calcium difluoride [No. 225], Cl_i, at the global minimum of its migration energy profile by hybrid DFT (HSE06) (remark: not checked against measurements) → lowest principal value of the defect elastic dipole, q = +1, Fermi energy at the valence-band maximum (expansion positive) 7.5 eV, middle of the three eigenvalues of the elastic dipole P, charge state q = +1, Fermi level pinned at the VBM, P > 0 for expansion 16.4 eV, elastic dipole tensor, max. principal value (q = +1, EF at VBM, > 0 for expansion) 19.5 eV
Pt2Al3 [No. 164], isolated 0.85 nm thick (01-12) slab, number of atomic layers N = 12 by PBEsol + non-self-consistent spin-orbit coupling on rescaled r²SCAN geometries → N(EF) 0.364 states/(eV atom)